Gd2Cu2Tl (No. 65) was studied in DFT (r2SCAN), where its total magnetic moment per atom equals 3.03 μB per atom.